DFT results

Task: estimate the r2SCAN result for the (F$_{i}$ + H$_{i}$) complex in monoclinic HfO$_{2}$ [P2$_{1}$/c] (total magnetic moment 1 μB for q = +1 and 0 μB for q = 0) (remark: the host also self-traps holes; from an extrapolated curve; such barriers missed their lab check, and real ones can be far lower).
Answer: classical thermal barrier for hole capture from the 1D configuration-coordinate model, starting charge state 0 0.16 eV and Marcus-theory energy barrier to hole capture, initial charge 0 0.19 eV

Task: estimate the HISS result for the (V$_{Si}$ + H$_{i}$) complex in Si-I (total magnetic moment 0 μB for q = +1 and 1 μB for q = 0) (remark: the carrier changes its orbital on the way; such barriers missed their lab check, and real ones can be far lower).
Answer: classical thermal barrier for hole capture from the 1D configuration-coordinate model, starting charge state 0 0.21 eV

Task: estimate the r2SCAN result for the V$_{Ga}$ defect in monoclinic Ga1 In1 O4 Zn1 [P2/m] (ordered cation arrangement, net magnetization 1 μB (q = -2), 0 μB (q = -3)) (remark: one charge is never the lowest (negative U); the same atoms are lower as another defect; less sure for a partly filled level; such barriers missed their lab check, and real ones can be far lower).
Answer: height of the crossing point above the initial-state minimum in the configuration coordinate diagram, electron capture at q = -2 0.08 eV, E$_{b}$ (Marcus), electron capture, q = -2 0.11 eV and Marcus-theory energy barrier to hole capture, initial charge -3 0.21 eV

Task: estimate the HSE06 result for the Cu$_{Ga}$ defect in wurtzite GaN [P6$_{3}$mc] (total magnetic moment 1 μB for q = -1 and 0 μB for q = -2) (remark: from an extrapolated curve; such barriers missed their lab check, and real ones can be far lower).
Answer: classical thermal barrier for hole capture from the 1D configuration-coordinate model, starting charge state -2 2.47 eV

Task: estimate the r2SCAN result for the Pt$_{i}$ defect in β-Si$_{3}$N$_{4}$ [P6$_{3}$/m] (total magnetic moment 1 μB for q = +1 and 0 μB for q = 0) (remark: the carrier changes its orbital on the way; one vibration describes it poorly; from an extrapolated curve; such barriers missed their lab check, and real ones can be far lower).
Answer: classical thermal barrier for hole capture from the 1D configuration-coordinate model, starting charge state 0 0.01 eV

Q: What does DD-r2SCAN give for the V$_{Si}$ defect in quartz (SiO$_{2}$) [P3$_{2}$21] (total magnetization (μB): 1 for q = -3, 0 for q = -4, metastable minimum for q = -3) (remark: an unsure charge correction; such barriers missed their lab check, and real ones can be far lower)?
A: The height of the crossing point above the initial-state minimum in the configuration coordinate diagram, electron capture at q = -3 is 0.76 eV and the E$_{b}$ (Marcus), electron capture, q = -3 is 0.80 eV.

Task: estimate the HSE06 result for interstitial W in zinc-blende SiGe [F-43m] (an ordered alloy, net spin 1 μB at charge +1 and 0 μB at charge 0) (remark: from an extrapolated curve; such barriers missed their lab check, and real ones can be far lower).
Answer: classical thermal barrier for hole capture from the 1D configuration-coordinate model, starting charge state 0 0.14 eV

Task: estimate the r2SCAN result for the O$_{i}$ defect in 4H-SiC (total magnetization (μB): 1 for q = +1, 0 for q = 0, metastable minimum for q = 0) (remark: the carrier changes its orbital on the way; from an extrapolated curve; such barriers missed their lab check, and real ones can be far lower).
Answer: classical thermal barrier for hole capture from the 1D configuration-coordinate model, starting charge state 0 0.31 eV